First-principles data

compound	symmetry	system	functional	remark	result
wolframite-type ScTaO4	-	-	r²SCAN	-	computed widest gap near the Fermi level 4.664 eV; computed gap between filled and empty levels 4.664 eV
monoclinic MoCu5 intermetallic	#10	-	PBEsol+DMFT	-	largest lasting moment of a d shell in the paramagnet 0.412 μB; largest instantaneous moment of a d shell 1.863 μB; mass enhancement of the quasiparticles 1.227
tetragonal RhCo2Ni2Al5 intermetallic	#123	(101) facet, 5.6 Å thick layer	PET-OMat-S (machine-learned potential)	-	surface energy 2.33 J/m²
Ru5Ni2	R-3m	(11-20) surface, 6.6 Å film	HSE	-	computed band gap 0.00 eV
LiAgCuTaTe4	P222	-	GGA-PBEsol	-	mean distance from Li to its 4 nearest neighbours 2.733 Å
cubic B1 C3 Hf4	#221	neutral hafnium self-interstitial, supercell size: 32 atoms, reference: pure elements	GGA-PBEsol	-	formation energy 8.61 eV
hexagonal Al1 B1 Ba1 F2 O3	#176	neutral aluminum vacancy, supercell size: 48 atoms, reference: pure elements	HSE	doubtful: it includes the strain energy of another functional's geometry	formation energy 12.87 eV
rhombohedral barium strontium telluride Ba4SrTe5	#166	tellurium-site selenium (site 2 of 3), on 1 of 20 sublattice sites	N12-SX	-	computed widest gap near the Fermi level 2.381 eV; computed gap between filled and empty levels 2.381 eV
cubic PdAl2 intermetallic	#225	palladium-site antimony, on 1 of 16 sublattice sites	OFR2	doubtful	density of states within about 0.4 eV of the Fermi level 0.348 states/eV per atom
tetragonal Zr5NiZn4 intermetallic	#123	(101) facet, 9.6 Å thick layer	DFT-LDA	-	work function 4.11 eV
cubic WMn2Al intermetallic	#225	(110) facet, 8.3 Å thick layer	DFT-LDA	-	computed band gap 0.00 eV
tetragonal Mn2Hg5 intermetallic	#127	(100) facet, 4.9 Å thick layer	r²SCAN	-	density of states within about 0.2 eV of the Fermi level 0.452 states/eV per atom; largest spin moment on one atom 4.356 μB
orthorhombic Ca8Pd3Au3Zn2 intermetallic	#42	-	OFR2	-	density of states within about 0.4 eV of the Fermi level 0.491 states/eV per atom
lapieite (CuNiSbS3)	-	(010) facet, 11.1 Å thick layer	HISS	doubtful: it includes the strain energy of another functional's geometry	surface energy 0.70 J/m²
orthorhombic Cl9 Cs5 Nb2 S4	#71	-	r2SCAN+D3(BJ)	-	computed widest gap near the Fermi level 2.074 eV; computed gap between filled and empty levels 2.074 eV
hexagonal Ti5Sn3 intermetallic	#193	titanium-site lanthanum (15-fold site), on 1 of 20 sublattice sites	SG4	doubtful: it includes the strain energy of another functional's geometry	substitution energy 0.46 eV
La4Fe3CoSn4N4	I-42m	-	MACE-MPA-0 (machine-learned potential)	-	formation energy -0.49 eV per atom
orthorhombic gallium bismuth oxide GaBiO4	#65	oxygen-site nitrogen (next to 1 Bi and 2 Ga), on 1 of 16 sublattice sites	B3PW91	-	computed widest gap near the Fermi level 0.899 eV; computed gap between filled and empty levels 0.899 eV; net spin moment of the cell 1 μB; largest spin moment on one atom 0.655 μB
Cd3Zn5O8	P3m1	Ni substituting for Zn (site 5 of 5), 1 in 15	r2SCAN+rVV10	doubtful: the run may have ended in a false, metastable or unconverged electronic or spin state	substitution energy 1.96 eV
tetragonal CrCoNi2 intermetallic	#123	-	r²SCAN	-	net magnetic moment 0.97 μB per atom
wolframite InTaO4	#13	tantalum-site iridium, on 1 of 4 sublattice sites	HSE	doubtful: it includes the strain energy of another functional's geometry	substitution energy 9.22 eV
hexagonal Al2 As1 In1 P2(10-10) slab	#186	3.5 Å thick layer	MGGAC	-	ionization potential 5.55 eV
monoclinic copper mercury indium telluride CuHgInTe3	#8	neutral tellurium self-interstitial, supercell size: 36 atoms, reference: pure elements	HSE	doubtful: it includes the strain energy of another functional's geometry	formation energy 1.95 eV
Cs2PdTeO6	P-3m1	-	vdW-DF2	doubtful	hole mass (harmonic mean over directions) 5.866 m_e